DFT results

compound  experiment  method  remark  result
tetragonal ZrO<sub>2</sub>(101) on a CaZnF<sub>4</sub>(112) substrate, lattice match 2  -  r2SCAN+rVV10 with HSE06 band edges  -  E<sub>v</sub>(ZrO<sub>2</sub>) - E<sub>v</sub>(CaZnF<sub>4</sub>) 1.92 eV; E<sub>c</sub>(ZrO<sub>2</sub>) - E<sub>c</sub>(CaZnF<sub>4</sub>) -0.215 eV
I-42d AgGaSe2(110) on P63/mmc CuAlO2(10-10)  -  r2SCAN+rVV10 with HSE06 band edges  -  E<sub>v</sub>(AgGaSe<sub>2</sub>) - E<sub>v</sub>(CuAlO<sub>2</sub>) 0.496 eV; E<sub>c</sub>(AgGaSe<sub>2</sub>) - E<sub>c</sub>(CuAlO<sub>2</sub>) -1.62 eV
AlGaAs<sub>2</sub>(112) [zincblende (110)] on a Ga<sub>7</sub>Te<sub>10</sub>(01-12) substrate  -  r2SCAN+rVV10 with HSE06 band edges  -  E<sub>v</sub>(AlGaAs<sub>2</sub>) - E<sub>v</sub>(Ga<sub>7</sub>Te<sub>10</sub>) -0.301 eV; E<sub>c</sub>(AlGaAs<sub>2</sub>) - E<sub>c</sub>(Ga<sub>7</sub>Te<sub>10</sub>) -0.0387 eV
Cu<sub>3</sub>VSe<sub>4</sub>(110) on a La<sub>2</sub>Hf<sub>2</sub>O<sub>7</sub>(110) substrate  -  r2SCAN+rVV10 with HSE06 band edges  -  E<sub>v</sub>(Cu<sub>3</sub>VSe<sub>4</sub>) - E<sub>v</sub>(La<sub>2</sub>Hf<sub>2</sub>O<sub>7</sub>) 2.41 eV; E<sub>c</sub>(Cu<sub>3</sub>VSe<sub>4</sub>) - E<sub>c</sub>(La<sub>2</sub>Hf<sub>2</sub>O<sub>7</sub>) -1.80 eV
SrNb<sub>2</sub>O<sub>6</sub>(010) on a NdRhO<sub>3</sub>(100) substrate  -  r2SCAN+rVV10 with HSE06 band edges  4f levels left out  E<sub>v</sub>(SrNb<sub>2</sub>O<sub>6</sub>) - E<sub>v</sub>(NdRhO<sub>3</sub>) -2.15 eV; E<sub>c</sub>(SrNb<sub>2</sub>O<sub>6</sub>) - E<sub>c</sub>(NdRhO<sub>3</sub>) 0.0991 eV
K<sub>2</sub>Se(110) on an ErAuSn(110) substrate, lattice match 2  -  r2SCAN+rVV10 with HSE06 band edges  4f levels left out  E<sub>v</sub>(K<sub>2</sub>Se) - E<sub>v</sub>(ErAuSn) -3.03 eV; E<sub>c</sub>(K<sub>2</sub>Se) - E<sub>c</sub>(ErAuSn) -0.0963 eV
Cu<sub>2</sub>ZnGeTe<sub>4</sub>(001) on an AuBr(001) substrate  -  r2SCAN+rVV10 with HSE06 band edges  -  E<sub>v</sub>(Cu<sub>2</sub>ZnGeTe<sub>4</sub>) - E<sub>v</sub>(AuBr) 0.755 eV; E<sub>c</sub>(Cu<sub>2</sub>ZnGeTe<sub>4</sub>) - E<sub>c</sub>(AuBr) -1.36 eV
Nd<sub>2</sub>O<sub>3</sub>(0001) on a CaZn<sub>2</sub>P<sub>2</sub>(0001) substrate  -  r2SCAN+rVV10 with HSE06 band edges  4f levels left out  E<sub>v</sub>(Nd<sub>2</sub>O<sub>3</sub>) - E<sub>v</sub>(CaZn<sub>2</sub>P<sub>2</sub>) -2.81 eV; E<sub>c</sub>(Nd<sub>2</sub>O<sub>3</sub>) - E<sub>c</sub>(CaZn<sub>2</sub>P<sub>2</sub>) 0.971 eV
CrN(100) on a SiSe<sub>2</sub>(010) substrate  -  r2SCAN+rVV10 with HSE06 band edges  -  E<sub>v</sub>(CrN) - E<sub>v</sub>(SiSe<sub>2</sub>) 1.44 eV; E<sub>c</sub>(CrN) - E<sub>c</sub>(SiSe<sub>2</sub>) 0.398 eV
Cccm SrGa2Te4(010) on P63/mmc InSe(0001)  -  r2SCAN+rVV10 with HSE06 band edges  -  E<sub>v</sub>(SrGa<sub>2</sub>Te<sub>4</sub>) - E<sub>v</sub>(InSe) 1.21 eV; E<sub>c</sub>(SrGa<sub>2</sub>Te<sub>4</sub>) - E<sub>c</sub>(InSe) 0.930 eV
Sc<sub>2</sub>O<sub>3</sub>(100) on a PbS(100) substrate  -  r2SCAN+rVV10 with HSE06 band edges  -  E<sub>v</sub>(Sc<sub>2</sub>O<sub>3</sub>) - E<sub>v</sub>(PbS) -2.68 eV; E<sub>c</sub>(Sc<sub>2</sub>O<sub>3</sub>) - E<sub>c</sub>(PbS) 2.56 eV
PbZrO<sub>3</sub>(001) on a monoclinic Ga<sub>2</sub>O<sub>3</sub>(100) substrate, lattice match 2  -  r2SCAN+rVV10 with HSE06 band edges  -  E<sub>v</sub>(PbZrO<sub>3</sub>) - E<sub>v</sub>(Ga<sub>2</sub>O<sub>3</sub>) 1.05 eV; E<sub>c</sub>(PbZrO<sub>3</sub>) - E<sub>c</sub>(Ga<sub>2</sub>O<sub>3</sub>) 0.419 eV
CaAl<sub>4</sub>O<sub>7</sub>(110) on a Sr<sub>2</sub>PdO<sub>3</sub>(001) substrate  -  r2SCAN+rVV10 with HSE06 band edges  -  E<sub>v</sub>(CaAl<sub>4</sub>O<sub>7</sub>) - E<sub>v</sub>(Sr<sub>2</sub>PdO<sub>3</sub>) -1.93 eV; E<sub>c</sub>(CaAl<sub>4</sub>O<sub>7</sub>) - E<sub>c</sub>(Sr<sub>2</sub>PdO<sub>3</sub>) 1.92 eV
cubic GaN(110) on a Pb<sub>2</sub>O<sub>3</sub>(100) substrate  -  r2SCAN+rVV10 with HSE06 band edges  -  E<sub>v</sub>(GaN) - E<sub>v</sub>(Pb<sub>2</sub>O<sub>3</sub>) 0.273 eV; E<sub>c</sub>(GaN) - E<sub>c</sub>(Pb<sub>2</sub>O<sub>3</sub>) 1.29 eV
ScN(100) on a CuInO<sub>2</sub>(01-12) substrate  -  r2SCAN+rVV10 with HSE06 band edges  -  E<sub>v</sub>(ScN) - E<sub>v</sub>(CuInO<sub>2</sub>) 0.485 eV; E<sub>c</sub>(ScN) - E<sub>c</sub>(CuInO<sub>2</sub>) -0.278 eV
TeO<sub>2</sub>(100) on a RuAl<sub>2</sub>(001) substrate  -  r2SCAN+rVV10 with HSE06 band edges  -  E<sub>v</sub>(TeO<sub>2</sub>) - E<sub>v</sub>(RuAl<sub>2</sub>) -3.46 eV; E<sub>c</sub>(TeO<sub>2</sub>) - E<sub>c</sub>(RuAl<sub>2</sub>) 0.0701 eV
Ca<sub>2</sub>V<sub>2</sub>O<sub>7</sub>(100) on an AlF<sub>3</sub>(01-12) substrate  -  r2SCAN+rVV10 with HSE06 band edges  -  E<sub>v</sub>(Ca<sub>2</sub>V<sub>2</sub>O<sub>7</sub>) - E<sub>v</sub>(AlF<sub>3</sub>) 3.03 eV; E<sub>c</sub>(Ca<sub>2</sub>V<sub>2</sub>O<sub>7</sub>) - E<sub>c</sub>(AlF<sub>3</sub>) -3.21 eV
AlGaN<sub>2</sub>(100) [wurtzite (11-20)] on a CaF<sub>2</sub>(110) substrate  -  r2SCAN+rVV10 with HSE06 band edges  -  E<sub>v</sub>(AlGaN<sub>2</sub>) - E<sub>v</sub>(CaF<sub>2</sub>) 4.37 eV; E<sub>c</sub>(AlGaN<sub>2</sub>) - E<sub>c</sub>(CaF<sub>2</sub>) -0.734 eV
I41/amd YPO4(110) on P42/mnm SnO2(101)  -  r2SCAN+rVV10 with HSE06 band edges  -  E<sub>v</sub>(YPO<sub>4</sub>) - E<sub>v</sub>(SnO<sub>2</sub>) -0.783 eV; E<sub>c</sub>(YPO<sub>4</sub>) - E<sub>c</sub>(SnO<sub>2</sub>) 4.24 eV
rhombohedral Al<sub>2</sub>O<sub>3</sub>(01-12) on a CdCN<sub>2</sub>(01-12) substrate  -  r2SCAN+rVV10 with HSE06 band edges  -  E<sub>v</sub>(Al<sub>2</sub>O<sub>3</sub>) - E<sub>v</sub>(CdCN<sub>2</sub>) -1.58 eV; E<sub>c</sub>(Al<sub>2</sub>O<sub>3</sub>) - E<sub>c</sub>(CdCN<sub>2</sub>) 3.02 eV
La<sub>2</sub>SiO<sub>5</sub>(10-1) on a RuSb<sub>2</sub>(010) substrate  -  r2SCAN+rVV10 with HSE06 band edges  -  E<sub>v</sub>(La<sub>2</sub>SiO<sub>5</sub>) - E<sub>v</sub>(RuSb<sub>2</sub>) -2.52 eV; E<sub>c</sub>(La<sub>2</sub>SiO<sub>5</sub>) - E<sub>c</sub>(RuSb<sub>2</sub>) 3.20 eV
C2/m Ga4GeO8(20-1) on P63mc MgTe(11-20), fit 3  -  r2SCAN+rVV10 with HSE06 band edges  -  E<sub>v</sub>(Ga<sub>4</sub>GeO<sub>8</sub>) - E<sub>v</sub>(MgTe) -3.66 eV; E<sub>c</sub>(Ga<sub>4</sub>GeO<sub>8</sub>) - E<sub>c</sub>(MgTe) -2.52 eV
P63/m Si3N4(0001) on Fd-3m Si(111)  the interface of Si with Si3N4 (amorphous): valence band offset = 2 eV (Si's edge is the higher, film), conduction band offset = 2 eV (in size, film)  r2SCAN+rVV10 with HSE06 band edges  -  E<sub>v</sub>(Si<sub>3</sub>N<sub>4</sub>) - E<sub>v</sub>(Si) -1.97 eV; E<sub>c</sub>(Si<sub>3</sub>N<sub>4</sub>) - E<sub>c</sub>(Si) 2.71 eV
Mg<sub>2</sub>Si(110) on a NaI(110) substrate, lattice match 2  -  r2SCAN+rVV10 with HSE06 band edges  -  E<sub>v</sub>(Mg<sub>2</sub>Si) - E<sub>v</sub>(NaI) 2.83 eV; E<sub>c</sub>(Mg<sub>2</sub>Si) - E<sub>c</sub>(NaI) -1.10 eV
NaMgAs(101) on an As<sub>2</sub>O<sub>5</sub>(100) substrate, lattice match 2  -  r2SCAN+rVV10 with HSE06 band edges  -  E<sub>v</sub>(NaMgAs) - E<sub>v</sub>(As<sub>2</sub>O<sub>5</sub>) 2.74 eV; E<sub>c</sub>(NaMgAs) - E<sub>c</sub>(As<sub>2</sub>O<sub>5</sub>) 0.710 eV
Bi<sub>4</sub>Si<sub>3</sub>O<sub>12</sub>(110) on a SiO<sub>2</sub>(100) [I-42d] substrate  -  r2SCAN+rVV10 with HSE06 band edges  -  E<sub>v</sub>(Bi<sub>4</sub>Si<sub>3</sub>O<sub>12</sub>) - E<sub>v</sub>(SiO<sub>2</sub>) 1.88 eV; E<sub>c</sub>(Bi<sub>4</sub>Si<sub>3</sub>O<sub>12</sub>) - E<sub>c</sub>(SiO<sub>2</sub>) -1.11 eV
Mg<sub>2</sub>Ge(110) on a BaF<sub>2</sub>(110) substrate, lattice match 2  -  r2SCAN+rVV10 with HSE06 band edges  -  E<sub>v</sub>(Mg<sub>2</sub>Ge) - E<sub>v</sub>(BaF<sub>2</sub>) 6.47 eV; E<sub>c</sub>(Mg<sub>2</sub>Ge) - E<sub>c</sub>(BaF<sub>2</sub>) -1.94 eV
cubic GaN(110) on a SrTiO<sub>3</sub>(110) substrate  the interface of GaN with SrTiO3: valence band offset = 0.1 eV (GaN's edge is the higher, MBE film, XPS), conduction band offset = 0.2 eV (GaN's edge is the higher, MBE film, XPS)  r2SCAN+rVV10 with HSE06 band edges  -  E<sub>v</sub>(GaN) - E<sub>v</sub>(SrTiO<sub>3</sub>) 1.37 eV; E<sub>c</sub>(GaN) - E<sub>c</sub>(SrTiO<sub>3</sub>) 1.03 eV
GeSe(001) on a SrO(100) substrate  -  r2SCAN+rVV10 with HSE06 band edges  -  E<sub>v</sub>(GeSe) - E<sub>v</sub>(SrO) 2.33 eV; E<sub>c</sub>(GeSe) - E<sub>c</sub>(SrO) -1.11 eV
CaTe(100) on a Ca<sub>4</sub>As<sub>2</sub>O(001) substrate  -  r2SCAN+rVV10 with HSE06 band edges  -  E<sub>v</sub>(CaTe) - E<sub>v</sub>(Ca<sub>4</sub>As<sub>2</sub>O) -0.0251 eV; E<sub>c</sub>(CaTe) - E<sub>c</sub>(Ca<sub>4</sub>As<sub>2</sub>O) 0.139 eV
F-43m SiGe(110) on Pm-3m RbCaF3(110)  -  r2SCAN+rVV10 with HSE06 band edges  -  E<sub>v</sub>(SiGe) - E<sub>v</sub>(RbCaF<sub>3</sub>) 6.19 eV; E<sub>c</sub>(SiGe) - E<sub>c</sub>(RbCaF<sub>3</sub>) -1.52 eV
Fd-3m Ge(100) on Fm-3m Li3Sb(100), fit 3  -  r2SCAN+rVV10 with HSE06 band edges  -  E<sub>v</sub>(Ge) - E<sub>v</sub>(Li<sub>3</sub>Sb) 0.0531 eV; E<sub>c</sub>(Ge) - E<sub>c</sub>(Li<sub>3</sub>Sb) -0.304 eV